Simulation summary

Formula, Space group, Case, Theory, Remark, Result
bare (-111) surface of monoclinic HfO2, -, "Cl atom (in Cl3Ti; bonded to Ti, and to Hf of the surface) of the adsorbed product of the step TiCl3* → TiCl2* + Cl* (earlier: TiCl4 dissociates at its bond to Cl), coverage 0.76 per nm²", PBEsol ΔSCF on r2SCAN+rVV10 geometries, "its lab check passed, but had no case like this; the product may have lower forms", "Cl 2p3/2 binding energy (referenced to the vacuum level of the adsorbate-free surface, calibrated to one measured line) 204.57 eV"
TiAlN2, I41/amd, "interstitial Re, an ordered alloy", r2SCAN, not checked against measurements, heat of solution of Re from bulk rhenium 11.31 eV
zinc-blende ZnSe, #216, "Cr dopant on a Zn site, net spin 4 μB at charge 0 and 5 μB at charge -1", DD-r2SCAN, -, "ΔQ (0/-1) 2.75 amu^½ Å; largest atom displacement on changing charge state, 0/-1 0.10 Å"
non-crystalline In–Ga–Zn oxide with [In]:[Ga]:[Zn] = 1:4:1, -, "O atom (bonded to 1 In and 2 Ga at 1.87 to 2.06 Å), defect-free, quenched sample 4", LAK on r2SCAN geometries, such values missed their lab check; a learned potential made the glass, C_Q(¹⁷O) 3.73 MHz
HfZrO4, Pc, "Sr on Hf's site next to W on Hf's site, polar orthorhombic phase, Hf and Zr in alternate (001) planes, charge +1, spin 1/2, about C1 symmetry", HSE06, this charge is never the stable one, summed spin population Σρ(Hf) -0.02 electrons; summed spin population Σρ(O) 1.00 electrons; summed spin population Σρ(Sr) 0.02 electrons; summed spin population Σρ(W) 0.00 electrons; summed spin population Σρ(Zr) -0.01 electrons
β-Ga2O3, C2/m, "Zn on Ga's site next to a vacancy of O, charge 0, spin 1/2, on the O site with 3 Ga at a mean 1.91 Å and the Ga site with 6 O at a mean 2.00 Å, about C1 symmetry, nucleus: O with 3 Ga at 1.85 to 1.91 Å, 3.47 Å from the atom with the most spin", PBEsol on HSE06 geometries, this charge is never the stable one, isotropic hyperfine parameter a for ¹⁷O -19.6 MHz; uniaxial hyperfine constant b of the oxygen-17 nucleus (A∥ = a + 2b) -1.56 MHz; ¹⁷O quadrupole coupling constant 6.86 MHz; N↑ − N↓ in the atom's Voronoi cell 0.016 electrons
"AlN(11-20) slab, otherwise clean", -, "reaction H2(g) + Cl* → H* + HCl(g) (exchange with a surface group; the molecule's H atom bonds to the surface group's Cl atom, and the rest of the molecule stays on the surface) at a surface Al atom, a neighbouring N bears H, 1.07 nm² cell", HSE06-D3(BJ)//r2SCAN+rVV10, "its k-points omit Γ, so the gap may be too wide", "calculated HOMO–LUMO gap of the thin slab before reaction (including surface states) 4.35 eV; vacuum-aligned highest occupied eigenvalue of the initial slab -6.74 eV; slab LUMO energy relative to vacuum before the reaction step -2.39 eV; calculated electronic gap of the thin slab model with its surface states following the reaction and release of any volatile product 4.14 eV; vacuum-aligned highest occupied eigenvalue of the slab in the final state without any gas-phase product -6.25 eV; E_LUMO − E_vac of the slab after reaction, with any gaseous byproduct removed -2.10 eV"
"indium zinc oxide (amorphous, 1 In per 5 Zn)", -, "O atom (bonded to 1 In and 3 Zn at 1.98 to 2.15 Å), defect-free, quenched sample 3", r2SCAN with semicore states, such values missed their lab check; a learned potential made the glass, C_Q(¹⁷O) 2.45 MHz